Computed values

[r2SCAN+rVV10] C₂H₁₂Br₄HgN₂O in P2₁/m: principal component of the electric field gradient at the nitrogen site = 1.76 ×10²¹ V/m², N-site field-gradient asymmetry parameter = 0.32, absolute value of eQV_zz/h at the nitrogen nucleus = 0.869 MHz, highest pure quadrupole resonance frequency of nitrogen = 0.722 MHz, principal component of the electric field gradient at the carbon site = 4.17 ×10²¹ V/m², C-site field-gradient asymmetry parameter = 0.38
[r²SCAN] Nb₄Mo₂Ge₃C₃ in C2/c: resistivity × MFP, worst axis = 16.4 ×10⁻¹⁶ Ω m²
[HSE] Nb9WO25 in C2: smallest principal electron effective mass = 0.44 mₑ, largest eigenvalue of the electron effective-mass tensor = 1.4 mₑ, n-type DOS effective mass = 0.59 mₑ, conduction-band effective DOS at room temperature = 1.1e+19 cm^-3, hole mass = 13 mₑ, smallest eigenvalue of the hole effective mass tensor = 6.1 mₑ
[r2SCAN+rVV10] RuBr₃ in Pmmn: principal component of the electric field gradient at the ruthenium site = 16.1 ×10²¹ V/m², Ru-site field-gradient asymmetry parameter = 0.02, absolute value of eQV_zz/h at the ruthenium nucleus = 179 MHz, highest pure quadrupole resonance frequency of ruthenium = 53.6 MHz
[r²SCAN] HfZrFeRu in F4̄3m: reflection dip wavelength λ_dip = 660 nm, reflectivity at the dip = 48 %
[r²SCAN] BaLaN₄ in C2: atomic volume = 16.3 A^3/atom
[r²SCAN] Hf₂VB₂ in P4/mbm (remark: metallic, and in good metals electrons carry most of the heat): bulk/shear modulus ratio = 1.27, longitudinal elastic wave velocity (vl) = 5.96 km/s, speed of sound (transverse waves) = 3.69 km/s, average sound speed v_avg = 4.07 km/s, Debye temperature TD = 513 K, glass limit of κ_lat = 1.3 W/mK
[r²SCAN] BaGaTaO5 in C2/c: effective mass of holes in a direction inclined at 6° to [101] = 2.6 mₑ, effective mass of holes in a direction inclined at 10° to [101̄] = 3.2 mₑ, mh* along b = 7.4 mₑ